crystal	symmetry	theory	RPA energy release (−ΔE) for the O$_2$ uptake reaction [eV per molecule]
Cs$_2$ZnTe$_2$	Ibam	the RPA on a reaction (on r2SCAN's orbitals)	4.79
SrP	P$\bar{6}$2m	the RPA on a reaction (on r2SCAN's orbitals)	8.60
GeSiTe$_3$	P$\bar{3}$1m	the RPA on a reaction (on r2SCAN's orbitals)	9.05
Sc2Se2S	C2/m	the RPA on a reaction (on r2SCAN's orbitals)	6.69